DFT results

## magnesium zinc oxide MgZn5O6 (P-3m1, No. 164), under uniaxial strain of -0.5% in the [0001] direction
rigid-ion Morse (force field) results
strain-induced change in total energy: 0.212 meV per atom
uniaxial stress (tension positive): -1.480 GPa

## SrSiO3 (Pm-3m), +3% uniaxial strain along [110], other dimensions held
MACE-MPA-0+D3(BJ) (machine-learned potential) results
strain-induced change in total energy: 12.21 meV per atom
uniaxial stress (tension positive): 12.66 GPa

## zinc-blende CdS (F-43m), -0.75% uniaxial strain along [111]
PET-OMAD-S (machine-learned potential) results
strain-induced change in total energy: 0.265 meV per atom
uniaxial stress (tension positive): -0.467 GPa

## zirconium platinum germanide ZrPtGe (F-43m, No. 216), -4.5% (001) biaxial strain, out-of-plane dimension fixed
r²SCAN-L results
strain-induced change in total energy: 94.25 meV per atom
mean in-plane normal stress in the tension-positive convention: -18.30 GPa